Simulation summary

Si2N2O on Si(001), Si atom (bonded to 1 O at 1.67 Å, 2 N at 1.73 to 1.77 Å and 1 Si at 2.36 Å; 1.3 Å from the defect's centre; 1.1 Å into the amorphous Si2N2O from the interface) at an O vacancy (charge 0; 0.5 Å into the amorphous Si2N2O from the interface) in a stack by HSE06 (remark: one small model of the interface) -> IAO partial charge on Si in the ground state 1.23 e
β-Si3N4(0001) with 6.0 Cl and 6.0 NH per nm², etch step (*N)SiCl3 + HCl(g) + H2O(g) → *NH + H2O(g) + SiCl4(g) (HCl breaking the last Si-N back bond, with H2O as the proton's relay; once the site has reacted with 2 HCl), 1.50 nm² cell by r2SCAN+rVV10 (remark: includes the strain of a crowded layer) -> change in outward dipole moment per cell after the reaction step and removal of any gaseous product, relative to the surface before the step 0.19 e Å
bixbyite In2O3 (Ia-3), cadmium at the indium position, charge 0, spin 1/2, on the In site with 6 O at a mean 2.19 Å, about C2 symmetry, nucleus: In with 6 O at 2.13 to 2.20 Å, 4.14 Å from the atom with the most spin, mean of 2 alike by r2SCAN on HSE06 geometries -> NQCC of ¹¹⁵In 144 MHz, spin density integrated over the atom's Voronoi cell -0.001 electrons
amorphous In-Zn oxide (In:Zn = 5:1), O vacancy (charge +1; the missing O was bonded to 3 In; nearest metals In at 1.8 Å, In at 2.0 Å, In at 2.2 Å, In at 3.6 Å and In at 3.6 Å) by HSE06 (remark: not checked against measurements; a learned potential made the glass) -> energy with respect to the mean of the two adjacent charge states (positive means this state is never stable) 0.85 eV
a-InGaZnO (In:Ga:Zn = 4:1:1), O atom (bonded to 3 In; 3.11 Å from the defect) at an O vacancy (charge 0; the missing O was bonded to 2 In and 1 Ga; nearest metals In at 1.3 Å, In at 1.9 Å, Ga at 2.6 Å, Zn at 3.1 Å and In at 3.9 Å) by LAK on r2SCAN geometries (remark: such values missed their lab check; a learned potential made the glass) -> ¹⁷O quadrupole coupling constant (C_Q) 4.38 MHz
Zn at the coincidence-lattice interface between Rh(111) and Si-terminated 3C-SiC(111), substituting on the most compressed Rh site, one solute atom per 0.75 nm², matched at 4:3 surface cells, rotated by 30°, SiC strained by 0.7% and 0.7% by r2SCAN (remark: not checked against measurements; an idealized interface, with no sites tried inside the SiC) -> E_seg relative to a substitutional site in bulk Rh (negative if bound) -0.10 eV
pristine Ru(0001) slab, band of the umbrella of CH3 bonded to N (mixed with the antisymmetric deformation of CH3 bonded to N; 7 modes per cell) at the reacting site after the step Hf(NMe2)4 → Hf(NMe2)3* + NMe2*, cell area 1.0 nm² by r2SCAN+rVV10 (remark: not checked against measurements; the product may have lower forms) -> surface-normal component of the infrared intensity per cell 1.0 km/mol
reaction Al(Me-amd)I* → AlI* + Me-amd* on Al-terminated Ni2Al3(10-11), Me-amd: N,N'-dimethylacetamidinate by rev-vdW-DF2 (remark: this method missed its lab check) -> E_a from the adsorbed reactant 0.73 eV